According to TPSS, tetragonal ordered Rb0.5Na0.5MgSb in #99 has a V/N of 32.8 Å³/atom. At the PBEsol level, CsLiSnCl6 in P312 shows a V/N of 31.4 Å³/atom. According to r2SCAN, tetragonal N3 Ti4 in #139 has a V/N of 10.7 Å³/atom. According to r²SCAN0+SOC, rhombohedral F6 I1 Na1 in #148 has a V/N of 16.3 Å³/atom. At the r2SCAN level, orthorhombic N1 Pt1 Ti3 in #47 shows a V/N of 13.5 Å³/atom. At the vdW-DF-cx level, La3Y3Bi3Te2Se in Cm (at 4 GPa) shows a V/N of 29.4 Å³/atom. According to r2SCAN, AlB2-type NbB2 in P6/mmm (+1.6% biaxial strain in the (10-10) plane) has a V/N of 9.5 Å³/atom. According to r²SCAN+SOC, AuCuGa2Te3Se in Cm has a V/N of 27.2 Å³/atom. At the HSE06 level, orthorhombic As1 Ga3 P1 Sb1 in #20 shows a V/N of 23.8 Å³/atom. At the LDA level, tetragonal Ba2 Sc1 Sr1 in #99 shows a V/N of 41.9 Å³/atom. According to PBEsol, orthorhombic La2 Te1 Tl1 in #63 has a V/N of 32.4 Å³/atom. According to MACE-MPA-0 (machine-learned potential), tetragonal Ge1 Hf1 Ta1 in #139 has a V/N of 18.4 Å³/atom. At the PBEsol level, Cu2HgSnS4 in I-42m (-2% uniaxial strain along [110]) shows a V/N of 20.7 Å³/atom. At the HSE06 level, tetragonal Ga2 Se6 Sr3 in #139 shows a V/N of 27.6 Å³/atom. According to HSE06, hexagonal ordered Zr0.5Ti0.5As in #187 has a V/N of 18.5 Å³/atom. At the r2SCAN level, rhombohedral Cd1 Pb3 Se3 Te1 in #160 shows a V/N of 32.7 Å³/atom. According to rMS-RPBEl, orthorhombic Ge1 Si2 in #74 (at 2 gigapascals) has a V/N of 20.7 Å³/atom. According to MACE-MPA-0+D3(BJ) (machine-learned potential), monoclinic S2 Sb3 Sc1 Se4 in #6 has a V/N of 24.9 Å³/atom. According to r²SCAN+D4, tetragonal Cd3 Se2 Te1 in #119 has a V/N of 30.5 Å³/atom. At the rVV10 level, hexagonal S1 Te1 Ti1 in #187 (at 1.5 gigapascals) shows a V/N of 22.6 Å³/atom. At the HSEsol level, tetragonal ordered Ba0.25Sr0.75NiSi in #107 (+0.75% equibiaxial strain in (100)) shows a V/N of 23.9 Å³/atom. At the PBEsol level, rhombohedral As4 Hg1 In4 Te1 in #160 shows a V/N of 29.4 Å³/atom. At the HSE06+D3(BJ) level, monoclinic Bi3 F4 O4 Sb1 in #8 shows a V/N of 14.4 Å³/atom. According to r²SCAN0, CsBe2Cl5 in C2 has a V/N of 25.5 Å³/atom.